Hf3S3TeSe2, sheet
functional: DFT-PBEsol
electron affinity: 4.94 eV

ordered Ga0.125Al0.875N (Cmmm, No. 65), substitutional Cd on the Al site (Cd_{Al}) (site 1 of 4), 1/14 substitution
functional: PW91
remark: doubtful: it includes the strain energy of another functional's geometry
substitution energy: 6.47 eV

ordered Sn0.25Ge0.75S, sheet
functional: DFT-PBE
remark: doubtful
ionization potential: 5.06 eV

Ga3In2AlN6 (C2/m, No. 12)
functional: r2SCAN+D3(BJ)
remark: doubtful: the cell is unstable against strain in DFT
bulk modulus: 226 GPa

MoTiSe4 (P-6m2, No. 187), substitutional vanadium on the Mo site, 1/4 substitution
functional: r2SCAN+D3(BJ)
lattice constant a: 3.397 Å
lattice constant c: 12.72 Å
mean distance from the doped site to its 6 nearest neighbours: 2.498 Å
change in volume per atom: -0.305 %

ordered Si1.5Ge0.5N2O (P1, No. 1)
functional: SevenNet-0 (machine-learned potential)
volume: 12.6 Å³ per atom

EuGdO2 (R3m, No. 160), (11-20) facet, film thickness 3.8 Å
functional: DFT-PBE
surface energy: 0.47 J/m²

GeSb2Se4 (R3m), sheet, 1 layer
functional: DFT (r2SCAN)
calculated band gap: 0.29 eV

ZrTiSi2 (Pmn21)
functional: DFT-PBE
volume: 16.4 Å³ per atom

CoIrSi2 (P21, No. 4), (100) facet, film thickness 4.6 Å
functional: revPBE
ionization potential: 4.64 eV

GeSi2N4 (Pm, No. 6)
functional: MACE-MPA-0 (machine-learned potential)
energy of formation: -0.81 eV per atom

AlGa2P3 (P3m1, No. 156)
functional: DFT-PBEsol
volume: 20.2 Å³ per atom

ordered Al0.25Ga0.75P (P-43m, No. 215)
functional: DFT-PBE
volume: 20.9 Å³ per atom

Cu3SbSe4 (I-42m), (100) surface, 11.3 Å film
functional: WC
remark: doubtful: it includes the strain energy of another functional's geometry
surface energy: 0.83 J/m²

orthorhombic ZnSb, (001) facet, film thickness 12.1 Å
functional: HSE06@PBE
calculated smallest direct gap: 1.095 eV

Sn2GeSi11C2 (Cm)
functional: MACE-MPA-0 (machine-learned potential)
bulk modulus: 65 GPa

HfZrSi2O8 (I-4m2), Sb substituting for Si (site 2 of 2), 1 in 6
functional: AM05
calculated widest gap near the Fermi level: 1.983 eV
calculated gap between filled and empty levels: 0.479 eV

α-CsHF2 (I4/mcm), (100) surface, 9.2 Å film
functional: HSE06@PBE
calculated smallest direct gap: 8.340 eV

Fe2S3 (R-3c, No. 167), neutral interstitial H atom (H_{i}), 30-atom cell, Fe-rich growth conditions
functional: MACE-MPA-0 (machine-learned potential)
defect formation energy: 0.64 eV

ordered TiNCl0.5Br0.5, sheet
functional: DFT-PBEsol
remark: doubtful
electron affinity: 5.67 eV

MoGeSi (I4mm, No. 107), neutral vacancy on the Ge sublattice (V_{Ge}), 27-atom cell, μ_i = μ_i(pure element)
functional: DFT-PBE
defect formation energy: 2.40 eV

Rh2As (Fm-3m), neutral Rh interstitial, 24-atom cell
functional: DFT-PBEsol
density of states within about 0.4 eV of the Fermi level: 0.400 states/eV per atom

hcp Mg, (0001) facet, film thickness 20.6 Å
functional: DFT-PBE
density of states within about 0.2 eV of the Fermi level: 0.430 states/eV per atom

Ga3AsSb2 (I-4m2, No. 119), (100) facet, film thickness 6.3 Å
functional: PET-OMat-S+D3(BJ) (machine-learned potential)
surface energy: 0.71 J/m²

PtSSe (P21/m), P substituting for Se, 25% P
functional: PBE+D3(BJ)
remark: doubtful: the average over energy may be far from the value at the Fermi level itself, and can even change the other way
density of states within about 0.4 eV of the Fermi level: 0.201 states/eV per atom

CsKCl2 (P4/mmm)
functional: rSCAN
remark: doubtful: it includes the strain energy of another functional's geometry
energy of mixing from KCl and CsCl in the Fm-3m structure: 47.06 meV/atom

ordered GaTe0.5Se0.5 (P-3m1, No. 164), sheet, number of layers: 1
functional: PBE+D3(BJ)
energy of formation: -0.35 eV per atom

Ti2VC3 (Immm)
functional: DFT (LDA)
density of states within about 0.2 eV of the Fermi level: 0.330 states/eV per atom

ordered W0.5Mo0.5S0.5Se1.5 (P3m1, No. 156), substitutional Bi on the S site (Bi_{S}), 1/4 substitution
functional: DFT-PBEsol
remark: doubtful: it includes the strain energy of another functional's geometry
substitution energy: 2.42 eV

ordered W0.5Mo0.5S2 (P-6m2, No. 187)
functional: optB88-vdW
volume: 18.3 Å³ per atom

Pt2Ni2GeSi (P3m1), (11-20) surface, 5.9 Å film
functional: SevenNet-l3i5 (machine-learned potential)
surface energy: 1.42 J/m²

SnCdO3 (Pnma, No. 62), (001) facet, film thickness 5.6 Å
functional: DFT-PBE
ionization potential: 6.25 eV